Simulation summary

formula; system; functional; remark; ⁶⁷Zn quadrupolar coupling constant C_Q [MHz]; η_Q
low-density amorphous InGaZnO4 (4.75 g/cm³); "Zn atom (bonded to 3 O; 3.82 Å from the defect) at interstitial H (charge -1; as H on metal; nearest metals Ga at 1.6 Å, In at 2.2 Å, Zn at 3.5 Å, Zn at 3.8 Å and In at 4.0 Å)"; r²SCAN; "such values missed their lab check; a learned potential made the glass; usually not the lowest form at this charge"; 51.3; 0.47